{"compound": "surface reaction Mo(OH)Cl4* + H* ⟶ MoCl4* + H2O* on the Mo(110) slab", "method": "RPBE//rev-vdW-DF2", "remark": "only an estimate, as no saddle converged", "reaction barrier referenced to the separately adsorbed reactants [eV]": 0.88}
{"compound": "the reaction CCHCHCHCCH2CH2CO* + O* → CCHCHCHCCHCH2CO* + OH* on Rh(111)", "method": "optB88-vdW//rev-vdW-DF2", "remark": "the same calculation in rev-vdW-DF2 missed its lab check", "reaction barrier referenced to the separately adsorbed reactants [eV]": 1.26}
{"compound": "reaction NH3* + F* → NH2* + HF* on Ru(0001) precovered with 5.9 N per nm²", "system": "1.02 nm² of surface per periodic cell", "method": "optB88-vdW//rev-vdW-DF2", "remark": "the same calculation in rev-vdW-DF2 missed its lab check on clean surfaces' barriers", "reaction barrier referenced to the separately adsorbed reactants [eV]": 1.31, "reverse activation energy relative to the separately adsorbed products [eV]": 0.52, "coverage-induced shift of the transition-state energy from its clean-surface value, both relative to the gas phase [eV]": 0.34}
{"compound": "surface reaction CH2CHCCH* + O* ⟶ CHCHCCH* + OH* on the Ir(211) slab", "method": "rev-vdW-DF2", "remark": "this method missed its lab check", "reaction barrier referenced to the separately adsorbed reactants [eV]": 1.56}
{"compound": "the reaction AlCl* + H* → Al* + HCl* on Al/Sc-terminated Al3Sc(111)", "method": "optB88-vdW//rev-vdW-DF2", "remark": "the same calculation in rev-vdW-DF2 missed its lab check; only an estimate, as no saddle converged; the top lies below the separated reactants or products", "reaction barrier referenced to the separately adsorbed reactants [eV]": 1.76}
{"compound": "reaction AlH3Cl* + Cu* → AlH2Cl* + CuH* on Cu(111)", "method": "rev-vdW-DF2", "remark": "this method missed its lab check; the saddle is only one stage's, and another may be higher; DFT didn't follow the whole path", "reaction barrier referenced to the separately adsorbed reactants [eV]": 0.24}
{"compound": "the reaction MoOCl4* + SiI3* → MoOCl3* + SiClI3* on Si-terminated tetragonal MoSi2(112)", "method": "optB88-vdW//rev-vdW-DF2", "remark": "the same calculation in rev-vdW-DF2 missed its lab check; the surface itself rearranges; a much lower path may exist", "reaction barrier referenced to the separately adsorbed reactants [eV]": 1.54}